First-principles data

With r2SCAN+rVV10//rev-vdW-DF2, we obtain for the reaction H2* → 2 H* on Al-terminated Al3Ta(110) precovered with 8.6 Cl per nm² (1.4 nm² cell) (remark: the same calculation in rev-vdW-DF2 missed its lab check on clean surfaces' barriers; the layer has a lower arrangement that the search missed; the surface itself rearranges; may include a further rebuilding of the surface; the saddle is mainly another motion than the bond's breaking; it binds differently on the clean surface) an E_TS(covered) − E_TS(clean), both relative to the gas phase of -0.25 eV. Calculations on the reaction RuCp2* → Ru(cyclo[CCHCHCHCH])(Cp)* + H* on Ru(10-15) precovered with 8.9 O per nm² (1.69 nm² cell) with rev-vdW-DF2 (remark: this method missed its lab check on clean surfaces' barriers; the layer has a lower arrangement that the search missed; the layer rearranges into a higher form than its reference, and a lower one may exist; the search may have missed a lower arrangement of the layer; it binds differently on the clean surface) yield an E_TS(covered) − E_TS(clean), both relative to the gas phase of 1.94 eV. Calculations on SiCl4* dissociation to SiCl3* and Cl* on the Ni/Si-terminated NiSi(111) surface at a preadsorbed Ni coverage of 7.8 nm⁻² (1.16 nm² cell) with optB88-vdW//rev-vdW-DF2 (remark: the same calculation in rev-vdW-DF2 missed its lab check on clean surfaces' barriers; DFT didn't follow the whole path; it binds differently on the clean surface) yield an E_TS(covered) − E_TS(clean), both relative to the gas phase of -0.82 eV. With rev-vdW-DF2, we obtain for CH3OH* → CH2OH* + H* on Cp-precovered Ir(111) (1.9 Cp/nm²) (1.61 nm² cell) (remark: this method missed its lab check on clean surfaces' barriers; the layer has a lower arrangement that the search missed; it binds differently on the clean surface; the clean surface's cell may differ in width) an E_TS(covered) − E_TS(clean), both relative to the gas phase of 0.17 eV. Calculations on HCOOH* dissociation to HCOO* + H* on I/Mo(321) with 5.4 I atoms/nm² (1.11 nm² cell) with optB88-vdW//rev-vdW-DF2 (remark: the same calculation in rev-vdW-DF2 missed its lab check on clean surfaces' barriers) yield an E_TS(covered) − E_TS(clean), both relative to the gas phase of 0.85 eV. Calculations on CH3CH2OH* dissociation into CH2CH2OH* + H* on the Rh(111) surface at an acac coverage of 1.9 nm⁻² (1.57 nm² cell, acac: acetylacetonate) with rev-vdW-DF2 (remark: this method missed its lab check on clean surfaces' barriers; the clean surface's cell may differ in width) yield an E_TS(covered) − E_TS(clean), both relative to the gas phase of -0.07 eV. With rev-vdW-DF2, we obtain for Si3H8* → SiH3SiH2SiH2* + H* on Si-terminated C54-TiSi2(111) with 5.9 I/nm² preadsorbed (1.36 nm² cell) (remark: this method missed its lab check on clean surfaces' barriers; the layer has a lower arrangement that the search missed; the layer rearranges into a higher form than its reference, and a lower one may exist; it binds differently on the clean surface) an E_TS(covered) − E_TS(clean), both relative to the gas phase of 0.77 eV. With r2SCAN+rVV10//rev-vdW-DF2, we obtain for SiCl4* → SiCl3* + Cl* on CsCl-type RuSi(110), Ru/Si termination, 3.1 PF3 per nm² precoverage (0.97 nm² cell) (remark: the same calculation in rev-vdW-DF2 missed its lab check on clean surfaces' barriers; DFT didn't follow the whole path; the clean surface's value is doubtful) an E_TS(covered) − E_TS(clean), both relative to the gas phase of 0.27 eV.